Simulation summary

r²SCAN+D3(BJ) gives monoclinic HfPt2Se4Te2 (Cm, No. 8) an atomic volume of 24.4 A^3/atom.